DFT results

Pd3S4Cl2 (C2/m) by HSE06 → computed bandgap 1.5 eV